Calculated properties

| Formula | Space group | Theory | Remark | Formation energy [eV/atom] |
|---|---|---|---|---|
| TiWGe2Si2 | F222 | DFT (PBEsol) | - | -0.4 |
| NbTa4TiC6 | P3m1, no. 156 | r2SCAN meta-GGA | - | -0.8 |
| TaMoZn4 | F-43m | HSE06 hybrid DFT | doubtful: it includes the strain energy of another functional's geometry | -0.1 |
| Hf4N4AtBr3 | Fmm2, no. 42 | vdW-DF2 | - | -1.8 |